First-principles data

According to DFT-PBEsol, K2ClBr (R-3m) has a calculated smallest valence-to-conduction band gap at the same k-point of 4.330 eV.